Simulation summary

Crystal  Space group  Theory  Result
Ba(IO$_{3}$)$_{2}$  C2/c, No. 15  PBE  atomic volume 19.8 Å3/atom
iron antimonide Fe$_{3}$Sb  P6$_{3}$/mmc, No. 194  r2SCAN  maximum magnetic moment on an individual atom 2.78 μB; saturation magnetisation μ_0M_s 1.65 T; abs((N_↑ − N_↓)/(N_↑ + N_↓)) at E$_{F}$ 34 %; energy of the lowest non-ferromagnetic order relative to the ferromagnetic state 46 meV per magnetic atom
NaLa2PS2  P-3m1  r2SCAN  atomic volume 26.4 Å3/atom
yttrium zirconium antimonide Y$_{3}$ZrSb$_{5}$  P6$_{3}$/mcm, No. 193  r2SCAN  ρ 6.81 g/cm^3; energy relative to the most stable decomposition products 119 meV/atom; cohesive energy 4.45 eV/atom; Fermi-level density of states 0.40 per eV per atom
lithium iron fluoride Li$_{3}$FeF$_{6}$  R3, No. 146  r2SCAN+U  ρ 3.22 g/cm^3; energy relative to the most stable decomposition products -8 meV/atom
Ba3Hf2GeO9  P-3m1  r2SCAN  r2SCAN electronic dielectric constant 4.38
thallium gold telluride TlAuTe  Pmma, No. 51  r2SCAN+rVV10  atomic volume 30.2 Å3/atom
MgAl2H8  P1  r2SCAN+rVV10  net magnetic moment μ 0.00 Bohr magnetons per atom